Calculated properties

| compound | system | theory | average formation energy per adsorbed species at 0.8 per square nanometre, relative to CH4 and H2 in the gas phase [eV] | average formation energy per adsorbed species at 3.4 per square nanometre, relative to CH4 and H2 in the gas phase [eV] | average formation energy per adsorbed species at 5.0 per square nanometre, relative to CH4 and H2 in the gas phase [eV] | average formation energy per adsorbed species at 6.7 per square nanometre, relative to CH4 and H2 in the gas phase [eV] |
|---|---|---|---|---|---|---|
| atomic carbon adsorbed as a layer on Ir(100) | 1.19 nm² of surface per periodic cell | RPBE//rev-vdW-DF2 | 1.21 | 1.22 | 1.30 | 1.34 |